{"compound": "α-cristobalite SiO2(101) with 4.9 Si-CH3 per nm²", "system": "C atom (bonded to 3 H and Al; one of 2 alike) of intact adsorbed AlMe2Cl, coverage 0.61 per nm²", "method": "r²SCAN on r²SCAN+rVV10 geometries", "ground-state Bader charge of C [e]": -0.69, "Bader charge of C with the core hole (hole charge included) [e]": -1.38, "number of electrons gained by the adsorbate on core-hole formation from Bader analysis, which overestimates the charge transfer": 0.08}
{"compound": "Ru(0001), with a quarter layer of O in hcp hollows (2×2)", "system": "C atom (in C8H13Pt; bonded to 3 H and Pt; one of 2 alike) of the adsorbed product of the step Pt(MeCp)Me3 → Pt(MeCp)Me2* + Me*, coverage 0.99 per nm²", "method": "r²SCAN on r²SCAN+rVV10 geometries", "remark": "the product may have lower forms", "ground-state Bader charge of C [e]": -0.16, "Bader charge of C with the core hole (hole charge included) [e]": -1.08, "number of electrons gained by the adsorbate on core-hole formation from Bader analysis, which overestimates the charge transfer": 0.61, "max–min spread in initial-state C 1s chemical shifts among like atoms [eV]": 0.05}